PBEsol predicts that Ca4 Ir2 N4 Ni1 Pt1 (space group Fmmm, #69) has a formation energy per atom of -0.73 eV/atom.
HSE06 gives VCu$_{3}$ (space group Pm$\bar{3}$m) (remark: doubtful) a formation energy per atom of 0.05 eV/atom.
mBEEF predicts that Zn$_{7}$S$_{5}$Se$_{2}$ (space group C2/m) (remark: doubtful: it includes the strain energy of another functional's geometry) has a formation energy per atom of -0.45 eV/atom.
vdW-DF-C09 predicts that Y$_{3}$Pd$_{3}$Zn$_{2}$Cd (space group Amm2) (remark: doubtful: it includes the strain energy of another functional's geometry) has a formation energy per atom of -0.78 eV/atom.